DFT results

[HISS] monoclinic AlSc2Ag3O6 (C2/m): onset energy of strong light absorption (abs. coeff. 10/μm) = 4.837 eV, power reflection coefficient at 589 nm = 13.66 %, n at 589 nm = 2.173, extinction coefficient k at 589 nm = 0.000, n at 193 nm = 2.379, extinction coefficient k at 193 nm = 1.560
[DFT (LDA)] Zn2SnSiAs4 (I-42m): calculated occupied-unoccupied gap = 0.000 eV
[DFT-HSE06] tetragonal NiTi4Ge3 (I4/mcm), (100) facet, thickness t = 9.7 Å: calculated band-gap energy = 0.00 eV
[r2SCAN0] trigonal rubidium hexafluorohafnate (P-3m1), Na-on-Rb substitution (Na_{Rb}), 1 of 6 replaced: calculated maximum bandgap in the neighbourhood of the Fermi energy = 10.63 eV, calculated occupied-unoccupied gap = 10.63 eV
[vdW-DF3-opt2] Cu3Au-type Pt3Ti, Ir-on-Ti substitution (Ir_{Ti}), 1 of 8 replaced (remark: doubtful): DOS within ~0.4 eV of E_F = 0.727 states/eV per atom
[r2SCAN+SOC] trigonal PtLaMg (P31m): DOS within ~0.4 eV of E_F = 0.685 states/eV per atom
[r2SCAN+D3(BJ)] trigonal ordered TiMoS2.5Se1.5 (P3m1), neutral Mo monovacancy (V_{Mo}) (next to 3 S and 3 Se), supercell of 36 atoms: mean radial displacement of the defect's first coordination shell (positive outward) = 0.080 angstrom, displacement d_max of the most displaced host atom = 0.238 angstrom
[DFT-PBEsol] trigonal Mo2WTaP4 (P3m1): minimum optical phonon frequency ω_min at the Γ point (imaginary modes negative) = 109.3 1/cm
[SOGGA] wurtzite cadmium telluride (P63mc), Ge-on-Te substitution (Ge_{Te}), 1 of 18 replaced (remark: doubtful: it includes the strain energy of another functional's geometry): substitutional energy = 2.81 eV
[DFT-HSE06] monoclinic ordered Ag2Al0.5Ga0.5BS4 (C2): density = 4.465 g/cm3, mean nearest-neighbour distance = 2.134 angstrom, a-axis length = 7.923 angstrom, lattice parameter b = 9.556 angstrom, unit-cell edge length c = 7.922 angstrom, β (conventional cell) = 90.00 deg
[DFT-HSE06] ErPdSb (F-43m), Ir substituting for Pd, 1 in 8: DOS spin polarization near E_F = -7.99 %, net spin magnetisation per cell = 24.07 Bohr magnetons, maximum local spin moment = 3.019 Bohr magnetons
[PET-MAD-S 1.6 (machine-learned potential)] trigonal CuPt2 (P3m1), neutral Cu monovacancy (V_{Cu}) (next to 5 Cu and 7 Pt), in the platinum-rich limit, using a cell of 36 atoms: E_f = 0.87 eV
[DFT-r2SCAN] tetragonal Al3ZnCo2 (P4/mmm), (101) facet, thickness t = 10.9 Å: E_surf = 2.03 J/m^2
[DFT-r2SCAN] 15R-zinc sulphide (R3m), Nb-on-Zn substitution (Nb_{Zn}) (site 4 of 5), with 20% niobium: a-axis length = 3.731 angstrom, unit-cell edge length c = 49.09 angstrom, ⟨d_NN⟩ (dopant site, 4-fold coordination) = 2.476 angstrom, ΔV/V (per-atom volumes) = 0.784 %
[HSEsol] Fe13Si2 (C2/m), (001) surface, 14.0 Å film (remark: doubtful: it includes the strain energy of another functional's geometry): E_surf = 2.36 J/m^2
[DFT-r2SCAN] monoclinic Co2Sc3Si4 (C2/m): a-axis length = 9.898 angstrom, lattice parameter b = 3.905 angstrom, unit-cell edge length c = 7.459 angstrom, density = 4.408 g/cm3, mean nearest-neighbour distance = 2.405 angstrom, β (conventional cell) = 107.4 deg
[DFT-r2SCAN] tetragonal SnIn4Te5 (I4/mmm), (100) facet, thickness t = 4.4 Å: mean nearest-neighbour distance = 2.895 angstrom, film thickness (nucleus to nucleus) = 3.467 angstrom, shortest nearest-neighbor distance = 2.771 angstrom
[DFT-HSE06] monoclinic TaBa2Li3N4 (C2/c), (001) facet, thickness t = 4.8 Å: E_surf = 0.79 J/m^2
[DFT-r2SCAN] rhombohedral PbInTlCaBr6 (R3): atomic volume = 37.0 Å^3/atom
[optB86b-vdW] tetragonal PtIr6Fe (P4/mmm): DOS within ~0.4 eV of E_F = 1.199 states/eV per atom, DOS spin polarization near E_F = 14.25 %, maximum local spin moment = 2.327 Bohr magnetons
[DFT-PBEsol] chalcopyrite copper gallium telluride, (110) facet, thickness t = 6.4 Å: VBM depth below vacuum = 4.95 eV
[DFT-PBEsol] tetragonal AuAgRb2H6 (I4/mmm): Debye characteristic temperature from elastic data = 200.0 K
[DFT-r2SCAN] beta-Nb2C (P-31m), B substituting for C (site 1 of 2), 4.17% B: a-axis length = 5.438 angstrom, unit-cell edge length c = 4.954 angstrom, ⟨d_NN⟩ (dopant site, 6-fold coordination) = 2.253 angstrom, ΔV/V (per-atom volumes) = 0.358 %
[PBEsol+DMFT] Ru3Ni2Cu (C2): calculated band-gap energy = 0.00 eV
[DFT-r2SCAN] monoclinic ordered LaIr2Si0.75Ge1.25 (C2): DOS within ~0.4 eV of E_F = 0.497 states/eV per atom, enthalpy of mixing ΔH_mix from the P4/nmm end members LaIr2Ge2 and LaIr2Si2 = -4.836 meV per atom
[EV93] SnGeSe4, Sb substituting for Sn in a sheet, 1 in 4 (remark: doubtful): work function Φ = 4.97 eV
[DFT-HSE06] Sc3Ru2NiSn3 (P-62m), (10-10) surface, 6.4 Å film: work function Φ = 3.80 eV
[DFT-r2SCAN] rhombohedral HfYN2 (R-3m), (11-20) facet, thickness t = 9.8 Å: E_surf = 2.64 J/m^2
[GAM] monoclinic NiMnS4 (C2/m): DOS within ~0.4 eV of E_F = 0.420 states/eV per atom, DOS spin polarization near E_F = -8.70 %, maximum local spin moment = 3.153 Bohr magnetons
[r2SCAN-L] monoclinic Hg3AgAu3Mg2 (Cm): DOS within ~0.4 eV of E_F = 0.248 states/eV per atom
[DFT (LDA)] monoclinic Zr4SiC2 (P21/m), neutral Zr monovacancy (V_{Zr}) (4-fold site), supercell of 28 atoms: DOS within ~0.4 eV of E_F = 0.537 states/eV per atom
[DFT-HSE06] orthorhombic B3P2As (Pmm2), Si-on-B substitution (Si_{B}) (site 2 of 4), 1 of 12 replaced (remark: doubtful: it includes the strain energy of another functional's geometry): substitutional energy = 2.56 eV